First-principles data

We ran r2SCAN+rVV10 on a free-standing (101) slab of tetragonal (P42/nmc) Hf0.5Zr0.5O2 with 6 cation layers (Miller indices for a 3.6 × 3.6 × 5.2 Å cell, alternating Hf and Zr planes, unpassivated, 1 Sr_Hf + 1 V_O per 45 Å² cell, dopants in the subsurface cation layer) (remark: not checked against measurements; the doped film is only metastable) and found that its average bond-vector distortion on doping, cation layer 1 counted from the dopant side is 0.53 Å, its average bond-vector distortion on doping, cation layer 2 counted from the dopant side is 0.41 Å, its average bond-vector distortion on doping, cation layer 3 counted from the dopant side is 0.16 Å, its average bond-vector distortion on doping, cation layer 4 counted from the dopant side is 0.05 Å, its average bond-vector distortion on doping, cation layer 5 counted from the dopant side is 0.02 Å and its average bond-vector distortion on doping, cation layer 6 counted from the dopant side is 0.03 Å.
When a free-standing (101) slab of tetragonal (P42/nmc) HfO2 with 6 cation layers (indexed on a 3.6 × 3.6 × 5.2 Å cell, 1×2 cell, bare, 2 Al for Hf and 1 O vacancy per 89 Å² cell, dopants in the outermost cation layer) is calculated with r2SCAN+rVV10 (remark: not checked against measurements), the average bond-vector distortion on doping, cation layer 1 counted from the dopant side is 0.58 Å, the average bond-vector distortion on doping, cation layer 2 counted from the dopant side is 0.36 Å, the average bond-vector distortion on doping, cation layer 3 counted from the dopant side is 0.27 Å, the average bond-vector distortion on doping, cation layer 4 counted from the dopant side is 0.18 Å, the average bond-vector distortion on doping, cation layer 5 counted from the dopant side is 0.13 Å and the average bond-vector distortion on doping, cation layer 6 counted from the dopant side is 0.14 Å.